{"compound": "orthorhombic WP2", "system": "(010) surface plane, 22.3 Å film", "method": "PBE", "work function [eV]": 4.98}
{"compound": "rock-salt BaSe", "space_group": "Fm-3m", "system": "(001) surface, 16.4 Å film", "method": "PBEsol", "ionization potential [eV]": 4.26, "lab value": "BaSe (cubic, Fm-3m): ionisation energy 4.7 eV (298 K, photoelectric threshold)"}